Simulation summary

| Compound | Symmetry | Case | Method | Remark | Theoretical VBM–CBM gap [eV] |
|---|---|---|---|---|---|
| Zn₂OSe | P4/nmm, No. 129 | - | HSE03 | - | 1.03 |
| intermetallic ZrTi₇Au₂Ag₂ | I4mm, No. 107 | +2.25% equibiaxial strain in (001) | PBEsol+DMFT | - | 0.00 |
| Zr₂SiGeO₈ | I4̄m2, No. 119 | - | TASK | - | 5.97 |
| SnGe₂SiSe₈ | P4̄, No. 81 | +0.5% equibiaxial strain in (100) | HSE12 | - | 3.02 |
| ScBr2I | C2/m | -1.2% biaxial strain in the (001) plane | RS-DDH | - | 4.20 |
| H₂Mn₂O₃ | P3̄m1, No. 164 | - | sX-LDA | not the ground state | 2.74 |
| KRbCd₂Sb₂Cl₁₂ | C2, No. 5 | - | PBEsol | - | 3.40 |
| intermetallic Co₅Al | P4/mmm, No. 123 | in the unit cell of Pt₅Al | BEEF-vdW | - | 0.00 |
| zinc nitride ZnN₆ | C2, No. 5 | +2.4% equibiaxial strain in (010) | r2SCAN | - | 3.73 |
| CaAg2SnSe4 | I-42m | - | TASK | - | 1.65 |
| hafnium zirconium nitride HfZr₄N₅ | I4/mmm, No. 139 | +2.25% equibiaxial strain in (110), other strain components zero | r2SCAN | - | 0.00 |
| PdAuP2 | P-3m1 | at 2 GPa | HSE06 | - | 0.00 |
| cesium yttrium thallium telluride CsY₂TlTe₄ | P6̄m2, No. 187 | -1.2% equibiaxial strain in (0001) | PBEsol | - | 0.80 |
| EuCo4P3 | P4/mmm | +2% biaxial strain in the (001) plane, other dimensions held | HSE06 | - | 0.00 |
| intermetallic CoIrNiAl | Pmmm, No. 47 | - | WC | - | 0.00 |
| strontium hafnium titanium selenide Sr₂HfTiSe₆ | P4mm, No. 99 | at 1.5 GPa | PBEsol | - | 0.00 |